Calculated properties

| Crystal | Case | Method | Remark | Internuclear separation of the bonded O–O pair [Å] | Highest harmonic frequency from a partial Hessian of the defect atoms only [1/cm] | Average partial charge of that oxygen from Bader analysis [e] |
|---|---|---|---|---|---|---|
| interstitial O₂ molecule in a-InGaO with In:Ga = 1:5 | charge -1, as a superoxide ion, with O bonded to Ga at 2.21 Å, and O bonded to In at 2.27 Å | DFT (r2SCAN) | a learned potential made the glass | 1.320 | 1186 | -0.40 |